DFT results

[r²SCAN with HSE06 band edges] rhombohedral MgSn(BO3)2 in R-3, #148, substitutional antimony impurity at the tin site: emission width at 300 K (hole capture at charge -1) = 0.79 eV